Computed values

Compound	Symmetry	System	Method	V/N [Å3/atom]
cadmium mercury sulfide (Cd₂HgS₃)	I4̄m2	+2% biaxial strain in the (001) plane	LDA	24
magnesium zinc sulfide (MgZn₂S₃)	P3m1	-	PET-OMAD-S+D3(BJ) (machine-learned potential)	20